Computed values

Tl2BaTe2 (space group R-3m)
functional: r2SCAN+rVV10
hull distance: 19 meV atom⁻¹
energy of cohesion: 3.42 eV/atom
crystal density: 6.97 g/cm3
formation enthalpy with spin-orbit coupling: -0.992 eV/atom